{"formula": "bare Ru(0001)", "case": "reaction [C4H9S]* + Ru(acac)2(CO)2 → [C4H9S]Ru(acac)2(CO)* + CO (Ru(acac)2(CO)2 = bis(acetylacetonato)dicarbonylruthenium) at a full inhibitor layer of butanethiol (bound by BuSH → C4H9S* + ½ H2; 5.7 per nm²), less one molecule per cell,, 1.57 nm² cell", "xc": "r²SCAN+rVV10", "remark": "not checked against measurements; from a constrained structure, not a true saddle", "transition-state energy (relative to the separated reactants) [eV]": 4.01, "activation barrier (from the adsorbed state) [eV]": 4.78}
{"formula": "bare TiN(100) slab", "case": "reaction MoO2Cl2 → MoO2Cl2* (between the inhibitors) at a full inhibitor layer of isopropanol (bound by iPrOH → C3H7O* + ½ H2; 5.0 per nm²), less one molecule per cell,, supercell area of 1.78 nm²", "xc": "r²SCAN+rVV10", "remark": "not checked against measurements; a lower path may exist; the top may be a constrained point on the way into the layer", "transition-state energy (relative to the separated reactants) [eV]": -0.88, "activation barrier (from the adsorbed state) [eV]": 1.14}
{"formula": "amorphous SiO2 with 4.1 OH per 100 Å² of surface", "case": "reaction [C2H3O2]* + RuCpEt(CO)2 → [C2H3O2]Ru(C5H5)Et(CO)* + CO (RuCpEt(CO)2 = dicarbonyl(cyclopentadienyl)(ethyl)ruthenium) at a full inhibitor layer of acetic acid (bound by AcOH + OH* → C2H3O2* + H2O; 3.4 per nm²), supercell area of 1.45 nm²", "xc": "ωB97M-V//r²SCAN+rVV10", "remark": "not checked against measurements; an unconfirmed saddle; one patch of a glass that a learned potential made; the slab has a lower form", "transition-state energy (relative to the separated reactants) [eV]": 1.68, "activation barrier (from the adsorbed state) [eV]": 2.47}
{"formula": "bare W(110)", "case": "reaction HfCpCl3 → Hf(C5H5)Cl2* + Cl* (HfCpCl3 = trichloro(cyclopentadienyl)hafnium) at a full inhibitor layer of butanethiol (bound by BuSH → C4H9S* + ½ H2; 6.1 per nm²), 1.48 nm² cell", "xc": "rev-vdW-DF2//r²SCAN+rVV10", "remark": "not checked against measurements; from a constrained structure, not a true saddle; its electronic state is in doubt", "transition-state energy (relative to the separated reactants) [eV]": 5.33, "activation barrier (from the adsorbed state) [eV]": 5.62}